DFT results

* tetragonal ZrPbGeSiO8 in I-4, No. 82: r²SCAN atomic volume 10.6 Å³/atom